Simulation summary

Li2BaTa2O7 [I4/mmm], +0.75% uniaxial deformation along [110]
functional: DFT-PBEsol
electron effective mass: 0.42 m_e

NaLi2Sc3N3Cl3 [Cm]
functional: DFT-PBEsol
shortest distance from Li to its first shell of neighbours: 2.229 Å
longest distance from Li to its first shell of neighbours: 2.245 Å

double perovskite Cs2AgAsCl6, +1.2% uniaxial deformation along [001]
functional: PET-MAD-S 1.6 (machine-learned potential)
volume: 28.6 Å³/atom

WSiC2 [P63mc]
functional: DFT-PBE
density of states within about 0.2 eV of the Fermi level: 0.477 states/eV per atom

Mg4As2O9 [P-3], under 4 GPa
functional: HSE03
theoretical band gap: 2.90 eV

ZrVSe4 [P4/mmm]
functional: DFT-PBE
remark: doubtful
density of states within about 0.2 eV of the Fermi level: 0.391 states/eV per atom
spin polarisation near the Fermi level: 35.91 %

Rb6Mn2O7 [P21/c]
functional: DFT (r2SCAN)
largest spin moment on one atom: 2.600 μB

GeSiC2 [R3m]
functional: MACE-MPA-0 (machine-learned potential)
volume: 11.9 Å³/atom

Se [Pm-3m], initial space group R-3m
functional: HSEsol
theoretical band gap: 0.00 eV
expt.: Se (hexagonal (grey, metallic), P3121): band gap = 1.79 eV (300 K)

K5AgTe3 [P-62m], under 2 GPa
functional: r2SCAN+D3(BJ)
theoretical smallest direct gap: 1.552 eV

CoSi2 [P4/mmm]
functional: DFT-PBEsol
theoretical band gap: 0.00 eV

rock-salt ScN [Fm-3m]
functional: LAK
theoretical band gap: 0.59 eV
expt.: band gap = 0.9 eV

Ca3TiO5 [I4/mcm]
functional: DFT-PBEsol
volume: 12.9 Å³/atom

Ga2PCl [P3m1]
functional: MS2
density of states within about 0.4 eV of the Fermi level: 0.148 states/eV per atom

In3GaAlP5 [Imm2], +3.6% [100]/[010] shear strain
functional: DFT (r2SCAN)
electron effective mass: 0.14 m_e

TiSnWSe6 [Cm]
functional: PBE+D3(BJ)
density of states within about 0.2 eV of the Fermi level: 0.422 states/eV per atom